Computed values

Crystal & Symmetry & Case & Method & VBM depth below vacuum [eV] \\
\hline
CuInGa$_{4}$Se$_{8}$ & P$\bar{4}$2m, tetragonal & (101)-oriented surface, top layer Se, then Se and Ga, from the bulk band edges & r2SCAN+rVV10 & 5.5 \\